First-principles data

ordered PbHf0.5Ti0.5O3 (space group Imm2) by SevenNet-l3i5+D3(BJ) (machine-learned potential) → K_0 112 GPa
Cd3SeTe2 (space group Immm) by PET-OMAD-S (machine-learned potential) → volume 25.5 Å³/atom
ordered CoS0.5Te0.5 (space group P-4m2) by SCAN (remark: doubtful: the cell isn't fully relaxed) → volume 17.2 Å³/atom
TlCuTe2 (space group I-42d), biaxially strained by -1.5% in the (001) plane by LDA (remark: without LO-TO splitting) → highest Γ-point phonon frequency 199 cm^-1
wurtzite AlP (space group P63mc) by PBEsol (remark: without LO-TO splitting) → highest Γ-point phonon frequency 434 cm^-1
Zr2C (space group P4_2/mnm) by PBEsol → volume 16.7 Å³/atom
ilmenite-type TiZnO3 (space group R-3) by SG4 (remark: without LO-TO splitting) → highest Γ-point phonon frequency 686 cm^-1
CdCaRb2As2 (space group P-4m2) by r2SCAN → CBM effective mass 0.14 m0
ordered Fr2Se0.5S2.5 (space group Cm) by PBEsol → computed band gap E_g 1.16 eV
GaHg2AgTe4 (space group I-42m) by HSEsol → computed direct band gap 0.590 eV, directional harmonic mean hole mass ⟨1/m_h*⟩⁻¹ 0.168 m0
ReK2RbO4 (space group I-4), P = 10 GPa by r2SCAN → volume 15.8 Å³/atom
Co6In2CN (space group Fm-3m) by PBEsol+DMFT → long-time d-shell moment in the paramagnet (maximum over sites) 0.500 μB, largest unscreened (instantaneous) d-shell local moment 1.492 μB, quasiparticle mass enhancement 1.989
In2AuNi (space group P-3m1) by r²SCAN+rVV10 → ΔH_f -0.21 eV per atom
GaCe3N (space group Pm-3m) by MS-PBEl → net magnetic moment μ 0.47 μB per atom
Al3Co (space group P4/mmm) by HSE06 (remark: without LO-TO splitting) → highest Γ-point phonon frequency 339 cm^-1
MoZrTaP3 (space group R3) by PET-OMAD-S (machine-learned potential) → ΔH_f -1.03 eV per atom
AlCo2Ta (space group P4/mmm) by LDA (remark: without LO-TO splitting) → highest Γ-point phonon frequency 357 cm^-1
Ag3Zr2 (space group P4/nmm) by mBEEF → computed band gap E_g 0.00 eV
CuRuNbW (space group P2/m) by HSE06 (remark: without LO-TO splitting) → highest Γ-point phonon frequency 254 cm^-1
RhFr2F5 (space group P4/mmm), under biaxial strain of -3% in the (001) plane, other dimensions fixed by r²SCAN-L → largest on-site spin moment 0.000 μB
AuSi (space group Immm) by r2SCAN → minimum optical phonon frequency ω_min at the Γ point (imaginary modes negative) 44.64 cm^-1
SnZr2HfC4 (space group P3m1) by PBEsol → ΔH_f 0.01 eV per atom
CoFeTiSi (space group F-43m) by PBEsol → volume 11.3 Å³/atom
PdTiGe (space group P-62m), under uniaxial strain of -1% in the [11-20] direction by HSE06 → computed band gap E_g 0.00 eV
HfAl2N (space group Immm) by r2SCAN → density 7.215 g/cm³, mean NN distance 2.101 Å, lattice parameter a 3.063 Å, lattice parameter b 4.401 Å, lattice parameter c 8.417 Å, average Al-site bond length (2 nearest neighbors) 2.068 Å
BeSeO4 (space group I-4) by HSE06 → volume 13.3 Å³/atom
Cd2Si2AsN3 (space group C2) by PET-OMat-S (machine-learned potential) (remark: doubtful: it relaxed to a cell whose proportions differ from the given one's by over 8%) → G_H 43.44 GPa, Young's modulus (Voigt–Reuss–Hill average) 108.1 GPa, maximum phonon frequency at Γ (simulation cell) 983.2 cm^-1, mixing enthalpy with respect to I-42d CdSiAs2 and I-42d CdSiN2 111.2 meV per atom, Poisson's ratio (Voigt–Reuss–Hill average) 0.244, polycrystalline longitudinal elastic wave velocity v_l 4.923 km s⁻¹
GeSe (space group I4/m) by HSE06 → computed band gap E_g 1.53 eV; vs lab value: GeSe (orthorhombic, Pnma): band gap = 1.16 eV
AgCdAsS4 (space group I-4), on the lattice of AgZnAsS4 by revPBE0 → computed direct band gap 3.412 eV
TiTaCN (space group Pmm2) by r2SCAN → volume 10.8 Å³/atom
Mn4NiCo3 (space group Im-3m) by MEAM (force field) → maximum phonon frequency at Γ (simulation cell) 282.0 cm^-1, mixing enthalpy with respect to Pm-3m NiMn and Pm-3m CoMn 17.72 meV per atom
BiBa2K2Sb (space group P-4m2) by r2SCAN (remark: without LO-TO splitting) → highest Γ-point phonon frequency 128 cm^-1